DFT results

cuprostibite (dicopper antimonide)
functional: r2SCAN
Cu-projected mean phonon frequency: 130 1/cm
Sb-projected mean phonon frequency: 113 1/cm

Rb3Sc3ThTe8 (R-3m, No. 166)
functional: r2SCAN+rVV10
Rb-projected mean phonon frequency: 73 1/cm
Sc-projected mean phonon frequency: 176 1/cm
Th-projected mean phonon frequency: 89 1/cm
Te-projected mean phonon frequency: 96 1/cm

gadolinium orthoniobate (P2/c, No. 13)
functional: r2SCAN
Gd-projected mean phonon frequency: 137 1/cm
Nb-projected mean phonon frequency: 263 1/cm
O-projected mean phonon frequency: 436 1/cm

Sr2Ga2SiO7 (P2_1, No. 4)
functional: r2SCAN
Sr-projected mean phonon frequency: 134 1/cm
Ga-projected mean phonon frequency: 254 1/cm
Si-projected mean phonon frequency: 587 1/cm
O-projected mean phonon frequency: 464 1/cm

YAuIn (P-62m, No. 189)
functional: r2SCAN
Y-projected mean phonon frequency: 129 1/cm
Au-projected mean phonon frequency: 82 1/cm
In-projected mean phonon frequency: 115 1/cm

tetragonal TlInSe2 (I4/mcm)
functional: r2SCAN+rVV10
Tl-projected mean phonon frequency: 40 1/cm
In-projected mean phonon frequency: 122 1/cm
Se-projected mean phonon frequency: 127 1/cm

WC-type niobium(III) nitride (P-6m2, No. 187)
functional: r2SCAN
Nb-projected mean phonon frequency: 276 1/cm
N-projected mean phonon frequency: 529 1/cm

Rb2NaP (P6_3/mmc, No. 194)
functional: r2SCAN+rVV10
Rb-projected mean phonon frequency: 72 1/cm
Na-projected mean phonon frequency: 140 1/cm
P-projected mean phonon frequency: 153 1/cm

Sr2GdBiO6 (P2_1/c, No. 14)
functional: r2SCAN
Sr-projected mean phonon frequency: 129 1/cm
Gd-projected mean phonon frequency: 144 1/cm
Bi-projected mean phonon frequency: 165 1/cm
O-projected mean phonon frequency: 362 1/cm

C9H7NO4Zn (C2/c, No. 15)
functional: r2SCAN+rVV10
N-projected mean phonon frequency: 766 1/cm
H-projected mean phonon frequency: 1644 1/cm
Zn-projected mean phonon frequency: 172 1/cm
C-projected mean phonon frequency: 890 1/cm
O-projected mean phonon frequency: 510 1/cm

Ca2AgRuO6 (R3, No. 146)
functional: r2SCAN
Ag-projected mean phonon frequency: 148 1/cm
Ca-projected mean phonon frequency: 207 1/cm
Ru-projected mean phonon frequency: 234 1/cm
O-projected mean phonon frequency: 385 1/cm

TlYSe2 (R-3m, No. 166)
functional: r2SCAN+rVV10
Tl-projected mean phonon frequency: 44 1/cm
Y-projected mean phonon frequency: 140 1/cm
Se-projected mean phonon frequency: 128 1/cm

ytterbium oxysulfide (P-3m1, No. 164)
functional: r2SCAN
Yb-projected mean phonon frequency: 130 1/cm
O-projected mean phonon frequency: 411 1/cm
S-projected mean phonon frequency: 241 1/cm

A15 Ta3Sb
functional: r2SCAN
Ta-projected mean phonon frequency: 136 1/cm
Sb-projected mean phonon frequency: 161 1/cm

MnCrVSe4 (Cm, No. 8)
functional: r2SCAN
Mn-projected mean phonon frequency: 156 1/cm
Cr-projected mean phonon frequency: 193 1/cm
V-projected mean phonon frequency: 185 1/cm
Se-projected mean phonon frequency: 143 1/cm

Rb2YBiSe4 (P2/m, No. 10)
functional: r2SCAN+rVV10
Rb-projected mean phonon frequency: 80 1/cm
Y-projected mean phonon frequency: 134 1/cm
Bi-projected mean phonon frequency: 75 1/cm
Se-projected mean phonon frequency: 125 1/cm

AgZnScF6 (P-31c, No. 163)
functional: r2SCAN
Ag-projected mean phonon frequency: 79 1/cm
Zn-projected mean phonon frequency: 182 1/cm
Sc-projected mean phonon frequency: 297 1/cm
F-projected mean phonon frequency: 273 1/cm

pentahydrite (MgSO4·5H2O)
functional: r2SCAN+rVV10
Mg-projected mean phonon frequency: 321 1/cm
H-projected mean phonon frequency: 1688 1/cm
S-projected mean phonon frequency: 686 1/cm
O-projected mean phonon frequency: 448 1/cm

pyrochlore sodium metaantimonate
functional: r2SCAN
Na-projected mean phonon frequency: 148 1/cm
Sb-projected mean phonon frequency: 248 1/cm
O-projected mean phonon frequency: 455 1/cm

Ti2Pt2InBi (I-42d, No. 122)
functional: r2SCAN
Ti-projected mean phonon frequency: 214 1/cm
Pt-projected mean phonon frequency: 118 1/cm
In-projected mean phonon frequency: 146 1/cm
Bi-projected mean phonon frequency: 112 1/cm

Y2Ti2O5Te2 (I4/mmm)
functional: r2SCAN+rVV10
phonon band centre: 280 1/cm
Debye temperature from the mean phonon frequency: 537 K
maximum phonon gap: 26 1/cm
zero-point vibrational energy (ZPVE): 52.1 meV atom⁻¹
isochoric specific heat capacity (298 K): 0.377 kJ/(kg K)

DyCo2Ge2 (I4/mmm, No. 139)
functional: r2SCAN
Dy-projected mean phonon frequency: 96 1/cm
Co-projected mean phonon frequency: 211 1/cm
Ge-projected mean phonon frequency: 199 1/cm

iron monoxide (C2/c, No. 15)
functional: r2SCAN+U
Fe-projected mean phonon frequency: 198 1/cm
O-projected mean phonon frequency: 376 1/cm

HfNH (F-43m, No. 216)
functional: r2SCAN
Hf-projected mean phonon frequency: 143 1/cm
N-projected mean phonon frequency: 520 1/cm
H-projected mean phonon frequency: 1188 1/cm

stannic pyrophosphate (P-1, No. 2)
functional: r2SCAN
Sn-projected mean phonon frequency: 214 1/cm
P-projected mean phonon frequency: 658 1/cm
O-projected mean phonon frequency: 532 1/cm

Y3MnInS7 (P6_3, No. 173)
functional: r2SCAN
Y-projected mean phonon frequency: 129 1/cm
Mn-projected mean phonon frequency: 143 1/cm
In-projected mean phonon frequency: 132 1/cm
S-projected mean phonon frequency: 233 1/cm

Cu4O(PO4)2 (Pnma, No. 62)
functional: r2SCAN
Cu-projected mean phonon frequency: 194 1/cm
P-projected mean phonon frequency: 630 1/cm
O-projected mean phonon frequency: 505 1/cm

CuPtGaO4 (Imma, No. 74)
functional: r2SCAN
Cu-projected mean phonon frequency: 115 1/cm
Pt-projected mean phonon frequency: 198 1/cm
Ga-projected mean phonon frequency: 232 1/cm
O-projected mean phonon frequency: 477 1/cm

LaHBr2 (P6_3/mmc, No. 194)
functional: r2SCAN+rVV10
La-projected mean phonon frequency: 126 1/cm
H-projected mean phonon frequency: 947 1/cm
Br-projected mean phonon frequency: 108 1/cm

hollandite BaRu6O12 (P4/n, No. 85)
functional: r2SCAN
phonon band centre: 376 1/cm
Debye temperature from the mean phonon frequency: 721 K
maximum phonon gap: 92 1/cm
zero-point vibrational energy (ZPVE): 69.9 meV atom⁻¹
isochoric specific heat capacity (298 K): 0.378 kJ/(kg K)

YPt5Al2 (I4/mmm, No. 139)
functional: r2SCAN
Y-projected mean phonon frequency: 171 1/cm
Pt-projected mean phonon frequency: 105 1/cm
Al-projected mean phonon frequency: 304 1/cm

η-Ti3Zn3O
functional: r2SCAN
Ti-projected mean phonon frequency: 225 1/cm
Zn-projected mean phonon frequency: 173 1/cm
O-projected mean phonon frequency: 431 1/cm